[HSE06] PbTm2S4 (Pnma) (remark: 4f levels left out): theoretical band gap = 3.10 eV
[r²SCAN] LiCoPtS4 (Imma): E_form = -0.72 eV/atom
[r2SCAN+rVV10] C11H15Cl6NO3 (P2_1): 2p-projected electron count per N site in the occupied bands = 3.8, normalized first moment of the occupied N 2p projected density of states about the VBM = -5.09 eV, 3p-projected electron count per Cl site in the occupied bands = 5.1, normalized first moment of the occupied Cl 3p projected density of states about the VBM = -2.57 eV
[r2SCAN+rVV10] SrAgScTe2Se (Cmcm): energy separation between the two highest valence bands = 0.11 eV